Calculated properties

- Ni₄RuTa (F4̄3m): HSE density of states within about 0.2 eV of the Fermi level 0.686 states/eV per atom, spin polarisation near the Fermi level -42.15 %, largest spin moment on one atom 1.063 μB